crystal  space group  method  total magnetic moment per atom [Bohr magnetons per atom]
GaSe₃Th₃  #221  r²SCAN+rVV10  0.00
CuNa₂NbS₄  #111  r2SCAN meta-GGA  0.00
FLuO  #166  r2SCAN meta-GGA  0.00
Bi₂NTi₂  #164  r2SCAN meta-GGA  0.00